Simulation summary

NbNiB₂ (No. 62) by r²SCAN → worst-axis ρ_0λ 48.2 ×10⁻¹⁶ Ω m²
Na₂Mn₂PdO₆ (No. 12) by r2SCAN+U → VB1–VB2 splitting in the spin channel of the VBM 0.68 eV
Gd₂Zn₂SbAsO₂ (No. 99) by r2SCAN shifted to the HSE06 gap → theoretical blueshift of the absorption onset from the bandgap 0.70 eV, direct-transition absorption onset at α = 10 × 10⁴ cm⁻¹ 2.31 eV, absorption coefficient at 589 nm from direct transitions 4.7 per μm, ideal solar cell efficiency for a 0.5 μm thick absorber with direct absorption only 19.7 %
NpBr4F (I4/m) by r2SCAN+rVV10 → mean atoms-in-molecules (AIM) basin volume for Np 17.8 Å^3, mean atoms-in-molecules (AIM) basin volume for Br 38.8 Å^3, mean atoms-in-molecules (AIM) basin volume for F 16.1 Å^3
CaZn₅Al₂ (No. 71) by r²SCAN → worst-axis ρ_0λ 18.1 ×10⁻¹⁶ Ω m²
Sr₅Pt₃ (No. 130) by r²SCAN → N(E_F) including spin-orbit coupling 0.37 per eV per atom
LaCu3Ti4O12 (Im-3) by r2SCAN+U → η_Q(Ti) 0.00, magnitude of the Ti quadrupole coupling constant 4.87 MHz, highest-frequency Ti NQR line 1.04 MHz, principal EFG component V_zz at the O site -2.72 ×10²¹ V/m², η_Q(O) 0.64, magnitude of the O quadrupole coupling constant 1.69 MHz
La₂₁Co₈Sn₇C₁₂ (No. 225) by r²SCAN → NN Co–C separation 1.86 Å, NN La–C separation 2.65 Å, NN La–Sn separation 3.37 Å
Zr₃As₂ (No. 62) by r²SCAN → Zr 4d partial density of states at the Fermi level per eV per Zr atom 0.76, As 4s partial density of states at the Fermi level per eV per As atom 0.009, As 4p partial density of states at the Fermi level per eV per As atom 0.081
Ba2Au6ZnAl (R-3m) by r²SCAN → spectral width of the indefinite-permittivity range 0.00 eV, mean imaginary part of the interband dielectric function from 800 to 2500 nm 31
MgAgAu6 (P-6m2) by r²SCAN → reflectivity (450 nm) 55 %, reflectivity (550 nm) 76 %, reflectivity (633 nm) 85 %, reflectivity (650 nm) 86 %
TlCuGaF₆ (No. 5) by r2SCAN+U → NN Ga–F separation 1.86 Å, NN Cu–F separation 1.94 Å, NN Tl–F separation 2.72 Å